Calculated properties

compound; space group; case; functional; remark; net spin moment of the cell [μB]; largest spin moment on one atom [μB]
In4Ga4SSe7; Cm, No. 8; Ga-site Sn (site 1 of 4), 1 out of 8; DFT-r2SCAN; doubtful; 0.222; 0.031